Simulation summary

With PBEsol, we obtain for CuRhCs4C4 (space group P-3m1) (under biaxial strain of +3% in the (11-20) plane) (remark: doubtful) a hole mass (harmonic mean over directions) of 3.226 m_e and an energy relative to the unstrained cell of 19.01 meV/atom.
Calculations on SnZrPb2O6 (space group I4mm) (under biaxial strain of +0.5% in the (001) plane) with PBE yield a strain normal to the (001) plane of -0.410 %.